Computed values

formula; case; method; remark; tensile surface stress along the 5.43 Å in-plane lattice vector (compression negative) [N/m]; diagonal component of the surface stress tensor perpendicular to the 5.43 Å lattice vector (tension taken as positive) [N/m]; magnitude of the surface shear stress along the 5.43 Å cell edge [N/m]
self-standing CeO2(100) film of 6 cationic layers derived from the bulk Fm-3m fluorite structure; zero adsorbate coverage; r2SCAN+rVV10; not checked against measurements; 1.44; 1.44; 4.10